{"formula": "cesium copper zirconium telluride (Cs2Cu2ZrTe4)", "sg": "C222, no. 21", "case": "-2.25% biaxial strain in the (001) plane", "xc": "HSE06 hybrid DFT", "distance from zirconium to the furthest atom in its first coordination sphere [angstrom]": 2.719, "ε_⊥ (normal to the (001) plane) [%]": 1.175}
{"formula": "Ta3Zr2Fe2", "sg": "C2/m", "case": "-1.2% biaxial strain in the (001) plane", "xc": "r2SCAN meta-GGA", "distance from zirconium to the furthest atom in its first coordination sphere [angstrom]": 2.599, "ε_⊥ (normal to the (001) plane) [%]": 1.456}
{"formula": "zirconium vanadium carbide (Zr5VC6)", "sg": "C2/m, no. 12", "case": "-0.75% biaxial strain in the (001) plane", "xc": "r2SCAN meta-GGA", "distance from zirconium to the furthest atom in its first coordination sphere [angstrom]": 2.385, "ε_⊥ (normal to the (001) plane) [%]": 0.389}
{"formula": "Zr2CoNi", "sg": "Amm2", "xc": "r2SCAN meta-GGA", "distance from zirconium to the furthest atom in its first coordination sphere [angstrom]": 2.771}
{"formula": "intermetallic Zr10CrW", "sg": "P-1, no. 2", "case": "+1.6% biaxial strain in the (001) plane", "xc": "r2SCAN meta-GGA", "remark": "doubtful: the result may have an error that comes from the set-up or the analysis", "distance from zirconium to the furthest atom in its first coordination sphere [angstrom]": 3.679}
{"formula": "ScZr2Au3Al3", "sg": "Amm2", "case": "-1% biaxial strain in the (001) plane", "xc": "r2SCAN meta-GGA", "distance from zirconium to the furthest atom in its first coordination sphere [angstrom]": 3.589, "ε_⊥ (normal to the (001) plane) [%]": 0.900}
{"formula": "intermetallic ZrMnPt2", "sg": "Pmmm, no. 47", "case": "-1% biaxial strain in the (001) plane", "xc": "DFT (PBEsol)", "remark": "not the ground state", "distance from zirconium to the furthest atom in its first coordination sphere [angstrom]": 2.789, "ε_⊥ (normal to the (001) plane) [%]": 0.932}
{"formula": "intermetallic Zr3Co3Zn2Hg", "sg": "Amm2, no. 38", "case": "-1.5% biaxial strain in the (001) plane", "xc": "DFT (PBEsol)", "distance from zirconium to the furthest atom in its first coordination sphere [angstrom]": 3.102, "ε_⊥ (normal to the (001) plane) [%]": 2.000}
{"formula": "intermetallic CuZr", "sg": "Cm, no. 8", "case": "-1.5% uniaxial strain along [001]", "xc": "r2SCAN meta-GGA", "distance from zirconium to the furthest atom in its first coordination sphere [angstrom]": 3.361, "average Poisson strain [%]": 0.633}
{"formula": "zirconium iridium silicide (ZrIr2Si)", "sg": "Cmcm, no. 63", "xc": "r2SCAN meta-GGA", "distance from zirconium to the furthest atom in its first coordination sphere [angstrom]": 3.241}
{"formula": "Zr4In2AlGa", "sg": "Cmmm", "case": "-1% biaxial strain in the (001) plane", "xc": "r2SCAN meta-GGA", "distance from zirconium to the furthest atom in its first coordination sphere [angstrom]": 3.124, "ε_⊥ (normal to the (001) plane) [%]": 0.670}
{"formula": "ZrTa6C7", "sg": "C2/m", "case": "+3% biaxial strain in the (001) plane", "xc": "r2SCAN meta-GGA", "distance from zirconium to the furthest atom in its first coordination sphere [angstrom]": 2.358, "ε_⊥ (normal to the (001) plane) [%]": -1.772}
{"formula": "ZrSe3 (zirconium triselenide)", "sg": "Cmcm, no. 63", "xc": "r2SCAN+D3(BJ)", "distance from zirconium to the furthest atom in its first coordination sphere [angstrom]": 2.878}
{"formula": "zirconium vanadium nitride (ZrV2N)", "sg": "Cmmm, no. 65", "case": "at 5 GPa", "xc": "r2SCAN meta-GGA", "distance from zirconium to the furthest atom in its first coordination sphere [angstrom]": 2.271, "ΔV/V_0 [%]": -2.534}
{"formula": "Zr2Si (dizirconium silicide)", "sg": "Pnma, no. 62", "xc": "r2SCAN meta-GGA", "distance from zirconium to the furthest atom in its first coordination sphere [angstrom]": 3.272}
{"formula": "Zr3TiCo4Ge4", "sg": "Pm", "case": "+0.8% uniaxial strain along [100]", "xc": "r2SCAN meta-GGA", "distance from zirconium to the furthest atom in its first coordination sphere [angstrom]": 3.469, "average Poisson strain [%]": -0.204}
{"formula": "Ti2Zr4BSb2", "sg": "Amm2, no. 38", "xc": "r2SCAN meta-GGA", "distance from zirconium to the furthest atom in its first coordination sphere [angstrom]": 3.100}
{"formula": "lead zirconium titanium oxide (Pb3ZrTi2O9)", "sg": "Pm, no. 6", "case": "+1.6% uniaxial strain along [001]", "xc": "r2SCAN meta-GGA", "distance from zirconium to the furthest atom in its first coordination sphere [angstrom]": 2.424, "average Poisson strain [%]": -0.405}
{"formula": "Zr4AsSe5", "sg": "C2/m, no. 12", "case": "+2.4% biaxial strain in the (001) plane", "xc": "r2SCAN meta-GGA", "distance from zirconium to the furthest atom in its first coordination sphere [angstrom]": 2.826, "ε_⊥ (normal to the (001) plane) [%]": -1.570}
{"formula": "lakargiite (calcium zirconate)", "case": "+0.8% biaxial strain in the (010) plane", "xc": "HSE06 hybrid DFT", "distance from zirconium to the furthest atom in its first coordination sphere [angstrom]": 2.110, "ε_⊥ (normal to the (010) plane) [%]": -0.460}
{"formula": "Zr6AlCrO2", "sg": "Amm2", "case": "at 2 GPa", "xc": "r2SCAN meta-GGA", "distance from zirconium to the furthest atom in its first coordination sphere [angstrom]": 2.356, "ΔV/V_0 [%]": -1.323}
{"formula": "ZrSPo", "sg": "Pnma", "xc": "r2SCAN+D3(BJ)", "distance from zirconium to the furthest atom in its first coordination sphere [angstrom]": 2.543}
{"formula": "TiZrN2", "sg": "C2/m", "case": "-0.8% uniaxial strain along [010]", "xc": "r2SCAN meta-GGA", "distance from zirconium to the furthest atom in its first coordination sphere [angstrom]": 2.289, "average Poisson strain [%]": 0.201}
{"formula": "Ba2PbZr3O9", "sg": "C2", "case": "+3.6% biaxial strain in the (100) plane", "xc": "r2SCAN meta-GGA", "distance from zirconium to the furthest atom in its first coordination sphere [angstrom]": 2.301, "ε_⊥ (normal to the (100) plane) [%]": -2.284}